First-principles data

Task: estimate the r²SCAN+rVV10 result for a surface N atom (bonded to 4 Ti, and to Si of the adsorbate; 0.5 Å above the adsorbate-free surface's top heavy atom) beside intact adsorbed Si(nPr)Cl3 on bare TiN(100) (coverage 0.86 per nm²) (remark: at best metastable, as a reacted form is lower; a bond of the surface opens).
Answer: shortest bond length N-Ti 2.26 Å, longest bond length N-Ti 2.34 Å and bond length N-Si (to the adsorbate) 1.73 Å